Computed values

[PBEsol] diffusion of the O interstitial or interstitialcy along the Σ13 (510)[001] symmetric tilt grain boundary in rock-salt TiN (remark: not checked against measurements): Em along [001] = 1.08 eV, Em along [1-50] = 4.92 eV, lowest activation energy for migration along the boundary minus that in the bulk = 0.25 eV, migration barrier in the easiest direction minus the bulk's, plus the segregation energy = -5.62 eV
[HSE06 on r2SCAN geometries] amorphous In-Ga oxide (In:Ga = 1:5), Ga atom (bonded to 4 O; 3.26 Å from the defect) at interstitial H (charge -1; as H on metal; nearest metals Ga at 1.5 Å, Ga at 3.0 Å, Ga at 3.0 Å, Ga at 3.2 Å and Ga at 3.3 Å) (remark: such values missed their lab check; a learned potential made the glass; usually not the lowest form at this charge): ⁷¹Ga NMR quadrupolar coupling parameter C_Q = -12.9 MHz
[LAK on r2SCAN geometries] amorphous 4:1:1 indium-gallium-zinc oxide, O atom (bonded to 1 In, 1 Ga and 1 Zn; 2.80 Å from the defect) at an O vacancy holding two H (charge 0; as two H on metals; the missing O was bonded to 3 In; nearest metals In at 2.1 Å, In at 2.2 Å, In at 2.2 Å, In at 3.0 Å and In at 3.4 Å) (remark: such values missed their lab check; a learned potential made the glass): ¹⁷O C_Q = 4.19 MHz
[HSE06] rhombohedral ZnInGaO4 (R3m), substitutional platinum impurity at the gallium site (remark: not converged with the cell's size; spin-orbit coupling matters here, and is left out; less sure for a partly filled d or f shell; a charge may not be stable; the host's gap may be too narrow): (2+/+) CTL above the VBM = 0.04 eV
[RPBE on r2SCAN geometries] amorphous W50Si20N30 with one added Y atom, relaxed from the largest voids, mean over sites (remark: the same calculation in r2SCAN missed its lab check; a learned potential made the glass; other atoms move most in some hops; a lower path may be missing; single hops understate the barrier to diffusion): minimum migration energy for one hop = 2.10 eV
[harmonic transition-state theory on rev-vdW-DF2] N(CH3)2 transfer from adsorbed Al(N(CH3)2)3 to the Al/Ru-terminated RuAl(110) surface to leave adsorbed Al(N(CH3)2)2 (remark: this method missed its lab check on barriers): log10(k1/s⁻¹), forward step, T = 200 °C = 7.0, log10(k1/s⁻¹), forward step, T = 300 °C = 8.1, log10(k1/s⁻¹), forward step, T = 400 °C = 9.0, log10 of the reverse rate constant in s⁻¹ at 300 °C, per site at unit coverages = 9.7, log10 γ at 300 °C, γ = reaction probability per gas-surface collision = 0.0
[PBE0-D3(BJ)/SMD//B3LYP-D4] the aqueous cleavage of the Si-Si bond of SiH(SiH3)2-SiH3 (a cluster model of silicon) by HF2⁻, 2 further explicit waters, etchant at 1 mol/L, associative path (remark: this method missed its lab check): Gibbs energy change ΔG for forming the prereaction complex from the separated reactants at 25 °C = 30.5 kJ/mol, activation free energy from the separated reactants to the first transition state (Si–F bond formation) at 25 °C = 76.8 kJ/mol, Gibbs energy change from the separated reactants to the first intermediate (adduct) at 25 °C = 70.4 kJ/mol, G(TS2) − G(separated reactants) for the Si–Si bond-breaking step at 25 °C = 110.8 kJ/mol, Gibbs energy of the 2nd intermediate with respect to the infinitely separated reactants at 25 °C (bond ruptured, new group attached to the centre) = 113.1 kJ/mol, Gibbs free energy change at 25 °C from the isolated reactants to the third transition state (transfer of hydrogen) = 113.7 kJ/mol
[r2SCAN] amorphous 3:1:1 indium-gallium-zinc oxide, O atom (neighbours Zn at 1.90 Å (which has 4 O), Zn at 1.91 Å (5 O), In at 2.01 Å (4 O); 1.8 Å from the defect) at an O vacancy with one H 4.0 Å away (charge -1; as H on metal; the missing O was bonded to 2 In and 2 Zn; the metals nearest to the vacant site are Ga at 1.6 Å, In at 1.6 Å, Zn at 2.1 Å, Ga at 3.2 Å and Zn at 3.4 Å) (remark: not checked against measurements; a learned potential made the glass; it may ionize in a larger cell; metals trap two of the electrons, and in HSE06 such forms are almost never as stable as charge +1; without the cell's charged background, about 0.2 eV higher per unit of positive charge; with the core hole its sign may differ): initial-state contribution to the O 1s binding energy shift from the average over O atoms in the defect-free film = -1.30 eV, initial-state oxygen 1s core-electron binding energy minus that of the same atom without the defect = -1.36 eV
[r2SCAN] Mo at the Σ3 (112)[1-10] symmetric tilt grain boundary in fcc Cu, one solute atom per 0.63 nm² (remark: only its sign was checked against measurements): Δ(2γ_int) per solute atom in the Rice-Wang model, solute in the as-cleaved position (negative = embrittling) = 0.47 eV, change in the Griffith work of interfacial separation due to the solute (solute left at the site where cleavage finds it) = 0.12 J/m²
[PBEsol on HSE06 geometries] amorphous Al2O3/amorphous In3GaZn2O8 heterostructure, O vacancy (charge 0; 2.1 Å into the amorphous Al2O3 from the interface; nearest its centre are Al at 1.5 Å, Al at 1.5 Å and O at 2.6 Å) in a stack (remark: atoms' shifts narrowly missed their lab check; one small model of the interface): defect-induced initial-state O 1s binding-energy shift for one atom 2.9 Å from the defect center (3rd highest value among 3 site types at that distance) = -0.07 eV, initial-state ΔBE(O 1s) due to the defect (single atom, 2nd highest ΔBE of 3 site types 2.9 Å from defect center) = 0.04 eV, change in O 1s binding energy on introducing the defect (initial-state model, single-atom value, highest among 3 kinds of site 2.9 Å from the defect centre) = 0.15 eV, defect-induced initial-state ΔEB(Al 2p) for one atom at a distance of 2.9 Å from the defect center = -0.02 eV, defect-induced initial-state ΔEB(Al 2p) for one atom at a distance of 3.1 Å from the defect center = 0.02 eV, defect-induced initial-state ΔEB(Al 2p) for one atom at a distance of 3.2 Å from the defect center = -0.01 eV
[HSE06-D3(BJ)//r2SCAN+rVV10] AlN(10-10), with one NH2 on each top Al and one H on each top N, reaction N-AlMeCl* + NH2 → N-AlCl(NH2)* + Me (ligand's substitution by a radical; following N-H* + AlMe2Cl → N-AlMeCl* + CH4; the grafted Al is bonded to one N and one NH2 of the surface), 0.93 nm² cell (remark: not checked against measurements): activation energy from the adsorbed state = 0.97 eV, energy of the transition state with respect to the infinitely separated reactants = 0.77 eV, E(TS) − E(adsorbed products) = 2.09 eV
[rev-vdW-DF2] atomic N on the Co/Si-terminated CoSi(100) surface, 1.3 N atoms/nm², most stable site (remark: this method missed its lab check on pure metals; the clean slab may be magnetic): N chemisorption energy (gas ref. NH3 − 3/2 H2, exothermic negative) = 0.79 eV
[harmonic transition-state theory on rev-vdW-DF2] elementary step CH3CH2CH2CH3* + * → CH3CH2CH2CH2* + H* on Ni2Al3(10-11) with Al termination (remark: this method missed its lab check on barriers): log10(k1/s⁻¹), forward step, T = 200 °C = 1.1, log10(k1/s⁻¹), forward step, T = 300 °C = 3.0, log10(k1/s⁻¹), forward step, T = 400 °C = 4.3, log10 of the reverse rate constant in s⁻¹ at 300 °C, per site at unit coverages = -0.4, log10 γ at 300 °C, γ = reaction probability per gas-surface collision = -9.0
[rev-vdW-DF2] solid Sc(C9H15O2)3 (C9H15O2 has SMILES CCCCC(C(C)=O)=C(C)[O-]), molecular crystal, space group P-1, 2 formula units per primitive cell, hypothetical packing copied from the Co analogue: crystal density = 1.218 g/cc
[harmonic transition-state theory on RPBE//rev-vdW-DF2] reaction CH3OH* → CH3* + OH* on Al/Cu-terminated η2-CuAl(001) (axes b < c < a): log10(k1/s⁻¹), forward step, T = 200 °C = 1.6, log10(k1/s⁻¹), forward step, T = 300 °C = 3.7, log10(k1/s⁻¹), forward step, T = 400 °C = 5.2, log10 of the reverse rate constant in s⁻¹ at 300 °C, per site at unit coverages = -11.6, log10 γ at 300 °C, γ = reaction probability per gas-surface collision = -8.9
[HSE06] C on Si's site near the interface of nitrided SiO2 on the polar faces of 4H-SiC, 3.2 Å into the 4H-SiC from interface 1, the Si face, (0001), of 4H-SiC against nitrided SiO2, at a site bonded to 4 C (remark: one site in one model): total spin magnetic moment (q = -1) = 1 μ_B, shortest interatomic distance from the C atom to a bonded neighbor, C, charge state -1 = 1.567 Å, intrinsic atomic orbital charge, C atom, q = -1 = -0.75 e, largest atomic Hirshfeld spin population, on C, charge state -1 = 0.51 μ_B
[r2SCAN] amorphous In-Zn oxide (In:Zn = 1:5), In atom (bonded to 4 O; to 5 O without the defect; 2.40 Å from the defect) at an O vacancy holding one H (charge +1; as H on metal; the missing O was bonded to 1 In and 3 Zn; nearest metals Zn at 2.1 Å, Zn at 2.2 Å, Zn at 2.4 Å, In at 2.4 Å and Zn at 3.1 Å) (remark: such values missed their lab check, which had only other elements; a learned potential made the glass): ¹¹⁵In C_Q = -147 MHz, quadrupolar asymmetry parameter ηQ = 0.79
[r2SCAN+rVV10//rev-vdW-DF2] Ni adatom formation via Ni(CH3C(O)CHC(CH2)O)* → Ni* + CH3C(O)CHC(CH2)O* on the Al-terminated (100) face of NiAl (remark: this method puts whole depositions too far uphill): energy of reaction with all species adsorbed separately = -0.26 eV
[r2SCAN] monoclinic HfO2 (P21/c), pair made of a substitutional sulfur impurity at the oxygen site and a substitutional calcium impurity at the hafnium site, charge +2, on the O site with 3 Hf at 2.04 to 2.14 Å (remark: such values missed their lab check): initial-state ΔBE(O 1s) vs. defect-free crystal (single atom at r = 1.4 Å from defect center) = 2.51 eV, initial-state ΔBE(O 1s) vs. defect-free crystal (single atom at r = 1.6 Å from defect center) = 2.37 eV, initial-state ΔBE(O 1s) vs. defect-free crystal (single atom at r = 2.8 Å from defect center) = 0.05 eV, initial-state ΔBE(O 1s) vs. defect-free crystal (single atom at r = 3.0 Å from defect center) = 0.01 eV, initial-state ΔBE(O 1s) vs. defect-free crystal (single atom at r = 3.1 Å from defect center) = -0.01 eV, initial-state O 1s core-level binding-energy shift relative to the perfect crystal (single atom 3.2 Å from the defect center, lower value of the 2 inequivalent sites at that distance) = -0.06 eV
[rev-vdW-DF2] the reaction cyclo[C(CH2CH3)CH(O)CHCHCH]* → (EtCp)* + O* on Rh(100) (remark: this method missed its lab check): intrinsic activation energy of the surface step, from the adsorbed reactant = 0.68 eV
[transition-state theory on ωB97M-V//r2SCAN+rVV10 with a CCSD(T) cluster correction] a-SiO2 with 4.1 OH/nm², reaction O-H* + O-Sb(NMe2)2* → (O)2Sb(NMe2)* + HNMe2 (later ligand exchange; following O-H* + Sb(NMe2)3 → O-Sb(NMe2)2* + HNMe2; the grafted Sb is bonded to one O of the surface), 1.45 nm² cell (remark: r2SCAN+rVV10 missed its lab check on barriers; may be largely strain; one patch of a glass that a learned potential made; the products lie above the transition state): log₁₀ of the first-order rate constant for barrier crossing at 100 °C, in s⁻¹ = 9.2, log₁₀ of the first-order rate constant for barrier crossing at 200 °C, in s⁻¹ = 9.8, log₁₀ of the first-order rate constant for barrier crossing at 300 °C, in s⁻¹ = 10.2, log₁₀ of the first-order rate constant for barrier crossing at 400 °C, in s⁻¹ = 10.5
[RPBE//rev-vdW-DF2] BH3(a) → BH2(a) + H(a) on the Ir(111) surface with a preadsorbed boron density of 21.3 atoms/nm², 1.03 nm² cell (remark: not checked against measurements; the surface itself rearranges; the layer rearranges into a higher form than its reference, and a lower one may exist; the search may have missed a lower arrangement of the layer): energy of reaction with all species adsorbed separately = -1.01 eV
[r2SCAN] H interstitial near the amorphous La2O3/amorphous HfO2 interface, 1.2 Å into the amorphous La2O3 from interface 1, bonded to 1 O at charge +1, bonded to 3 La at charge -1, Fermi level at the VBM of amorphous La2O3, against H2 molecules (remark: one site in one model; includes a wider rearrangement of the stack; not checked against measurements): formation energy, charge state +1 = -2.37 eV
[PBEsol on HSE06 geometries] rutile TiO2, substitutional mercury impurity at the titanium site, charge -1, spin 1/2, about Ci symmetry, nucleus: Ti with 6 O at 1.83 to 2.00 Å, 3.0 Å from the atom with the most spin, mean of 2 alike (remark: this charge is never the stable one): isotropic part of the ⁴⁷Ti hyperfine tensor = 0.94 MHz, ⁴⁷Ti anisotropic hyperfine coupling b (A∥ = a + 2b) = -0.14 MHz, e²qQ/h of ⁴⁷Ti = 28.7 MHz, net unpaired spin inside the atomic Voronoi polyhedron = -0.007 electrons